Computed values

1. clean Ru(0001) surface, reaction [C5H9O2]* + HfCl4 → Cl* + [C5H9O2]HfCl3* at a full inhibitor layer of pivalic acid (bound by tBuCOOH → C5H9O2* + ½ H2; 3.8 per nm²), slab cell with a surface area of 1.57 nm²: rev-vdW-DF2//r²SCAN+rVV10 (remark: not checked against measurements; the top may be a constrained point on the way into the layer) ΔE$_{TS}$ (vs. separated reactants) 0.67 eV
2. an extra Hf atom in amorphous Ti42C17N41, relaxed from the largest voids, mean over sites: RPBE on r²SCAN geometries (remark: the same calculation in r2SCAN missed its lab check; a learned potential made the glass; single hops understate the barrier to diffusion) activation energy of the lowest-barrier elementary jump 1.48 eV, saddle-point solution energy of the lowest-barrier hop vs. bulk Hf -0.10 eV